{"formula": "monoclinic HfO2", "sg": "P21/c", "case": "Re at the Hf position (Re_Hf), spin state with total moment 2 μB for defect charge -1 and 3 μB for defect charge -2", "xc": "r²SCAN", "remark": "a lower electronic state was found; one charge is never the lowest (negative U); the spin is unsure; one vibration describes it poorly; from an extrapolated curve; such barriers missed their lab check, and real ones can be far lower", "Marcus barrier for electron capture in charge state -1 [eV]": 0.47}
{"formula": "Si", "case": "complex of the Fe interstitial and a substitutional Zn impurity (Fe_i–Zn_Si), spin state with total moment 4 μB for defect charge 0 and 3 μB for defect charge -1", "xc": "HSE", "remark": "the carrier changes its orbital on the way; such barriers missed their lab check, and real ones can be far lower", "Marcus barrier for electron capture in charge state 0 [eV]": 0.22, "hole capture barrier from Marcus theory (initial charge state -1) [eV]": 1.35}